Calculated properties

* TiSi (Cmmm), (010) surface, 22.7 Å film: PBEsol density of electronic states g(E) within roughly 0.2 eV on either side of the Fermi level 0.610 states/eV per atom
* (001) Nb4N5 surface (I4/m, tetragonal), 6.4 Å film: PBE density of electronic states g(E) within roughly 0.2 eV on either side of the Fermi level 0.357 states/eV per atom
* (001) W5Nb2 surface (C2/m, monoclinic), 15.7 Å film: PBEsol density of electronic states g(E) within roughly 0.2 eV on either side of the Fermi level 0.671 states/eV per atom
* (110) VZrC2 surface (P4/mmm, tetragonal), 8.9 Å film: PBE density of electronic states g(E) within roughly 0.2 eV on either side of the Fermi level 0.363 states/eV per atom
* NbZrN2 (P-6m2, hexagonal): LDA density of electronic states g(E) within roughly 0.2 eV on either side of the Fermi level 0.389 states/eV per atom, average Fermi velocity 4.203 10⁵ m/s
* O'3-NaNiO2 (C2/m), (100) surface, 10.0 Å film: PBEsol density of electronic states g(E) within roughly 0.2 eV on either side of the Fermi level 0.241 states/eV per atom, degree of spin polarisation around E_F -49.10 %, largest local magnetic moment (spin contribution) 0.690 μB
* (10-10) ZnCu surface (R-3m, rhombohedral), 6.0 Å film: PBEsol (remark: doubtful) density of electronic states g(E) within roughly 0.2 eV on either side of the Fermi level 0.349 states/eV per atom
* Pb2CGe (R3m), (11-20) surface, 6.1 Å film: PBE (remark: doubtful: the cells may differ in a second way, such as a distortion that only some of them made, so their differences needn't come from the stated change) density of electronic states g(E) within roughly 0.2 eV on either side of the Fermi level 0.335 states/eV per atom